First-principles data

Compound	Case	Functional	Remark	Lowest segregation energy, referenced to a substitutional site in bulk NiSi2 (negative values favour segregation) [eV]
P_Si substitution at the CSL Σ5 (310)[001] symmetric tilt boundary in CaF2-structured NiSi2	solute coverage of one atom per 0.92 nm²	RPBE	not checked against measurements	-0.71